First-principles data

| Formula | Symmetry | Theory | Cell volume per atom [Å³/atom] |
|---|---|---|---|
| La4PdGa | C2/c | r2SCAN meta-GGA | 29 |
| YMg7Cu5 | Imm2 | r2SCAN meta-GGA | 17 |